Calculated properties

rev-vdW-DF2 run on P adatom layer on the (111) face of copper, surface cell area 0.9 nm² finished: mean formation energy per adsorbate (15.5 per nm², against PH3(g) and H2(g)) = -0.50 eV
optB88-vdW//rev-vdW-DF2 run on CH adsorbed on Si/Ti-terminated Ti₅Si₃(0001), surface cell area 1.44 nm² (remark: not checked against measurements; at best metastable in rev-vdW-DF2; its magnetic state may differ from rev-vdW-DF2's; the program warned about an electronic state) finished: mean formation energy per adsorbate (10.4 per nm², against CH4(g) and H2(g)) = 1.30 eV